DFT results

With HSE06+D3, we obtain for CS2 (space group Cmce, No. 64) (at 1 GPa) a computed band gap of 3.86 eV.
Calculations on La2CuO4 (space group Cmce, No. 64) (+1% biaxial strain in the (001) plane) with PBEsol yield a computed band gap of 0.00 eV.
With PBEsol, we obtain for CoSnO3 (space group R-3, No. 148) a computed band gap of 0.00 eV.
With HSE06, we obtain for Sc2GeO5 (space group C2/c) (-1% uniaxial strain along [010]) a computed band gap of 6.22 eV.